spin-polarised G0W0@r²SCAN+U (with r²SCAN+U's spin-orbit coupling added) predicts that Mg3NiO4 [#166] (start: r²SCAN+U) has a margin from the conduction edge up to the lowest empty d level by G0W0 from r2SCAN+U with spin-orbit coupling of 0.00 eV.